SrCaMg4Ag2 (Pmm2) | r2SCAN | volumetric mass density 3.510 g/cm^3 | mean nearest-neighbour distance 2.996 angstrom | cell length a 4.837 angstrom | b 6.197 angstrom | unit-cell parameter c 6.956 angstrom | avg. distance from Ag to its 6 NNs 2.901 angstrom